First-principles data

Task: estimate the r2SCAN meta-GGA result for MgHgSn2P4 (I-4).
Answer: calculated smallest direct band-gap energy Eg,dir 0.95 eV

Task: estimate the HSE06 hybrid DFT result for monoclinic LaO4P.
Answer: calculated smallest direct band-gap energy Eg,dir 7.68 eV
Measurements on LaO4P (P21/c) find a band gap of 8.7 eV.

Task: estimate the HSE06 hybrid DFT result for AlGeSe (R-3m).
Answer: calculated smallest direct band-gap energy Eg,dir 1.41 eV and calculated band gap with SOC 1.30 eV

Q: What does HSE06 hybrid DFT give for Ga4GeSb2Te (I-4)?
A: The calculated smallest direct band-gap energy Eg,dir is 0.99 eV and the calculated band gap with SOC is 0.78 eV.